| crystal | space group | functional | remark | bulk modulus [GPa] |
|---|---|---|---|---|
| MgCoO2 | P4/mmm | MACE-MPA-0 (machine-learned potential) | not the ground state | 139 |